Calculated properties

r2SCAN-D4 on a saddle from the learned potential OrbMol-v2 predicts that the metathesis reaction In(C2H5)2(CH3) + Zn(C2H5)2 → In(C2H5)3 + Zn(C2H5)(CH3) in the gas phase (remark: not checked against measurements; DFT didn't confirm this saddle) has a singlet TS electronic energy with respect to the isolated reactants of -36.5 kJ mol⁻¹.
r2SCAN meta-GGA predicts that a free-standing 1.09 nm thick (112) film of NbP (I41md) (10 atomic layers, unlike faces with the top one Nb-terminated, with 3.4 H atoms/nm² adsorbed in an ordered layer on the top face, 300 K, current along [1-10], by projection on atomic spheres) (remark: magnetic here, unlike the bulk, perhaps spuriously; functionals differ widely on its moments) has a fraction of the ballistic conductance carried by layer 6 from the top (P) of 0.6 %, a fraction of the ballistic conductance carried by layer 7 from the top (Nb) of 9.7 %, a fraction of the ballistic conductance carried by layer 8 from the top (P) of 0.6 %, a fraction of the ballistic conductance carried by layer 9 from the top (Nb) of 27.3 % and a fraction of the ballistic conductance carried by layer 10 from the top (P) of 1.6 %.
r2SCAN+rVV10 gives perovskite-phase LaLuO3 (0% biaxial strain in the (111) film plane, Pnma symmetry) (remark: not checked against measurements; 4f levels left out) a calculated band gap of 5.14 eV.
r2SCAN meta-GGA predicts that a vacancy–H defect pair (V(O)–H(i)) in disilicon dinitride oxide (Cmc2_1) (net charge +1 e) (remark: such values missed their lab check; the H fills the vacancy) has an initial-state N 1s core-level binding energy shift relative to the pristine crystal, averaged over 4 atoms at 2.7 Å from the defect center (lower value of 2 inequivalent site types at that distance) of 1.04 eV, an initial-state N 1s core-level binding energy shift relative to the pristine crystal, averaged over 2 atoms at 2.7 Å from the defect center (higher value of 2 inequivalent site types at that distance) of 1.12 eV, an initial-state O 1s BE shift vs. the perfect crystal (avg. of 2 atoms, 3.3 Å from defect center) of 0.66 eV and an initial-state N 1s BE shift vs. the perfect crystal (avg. of 2 atoms, 3.6 Å from defect center) of 0.62 eV.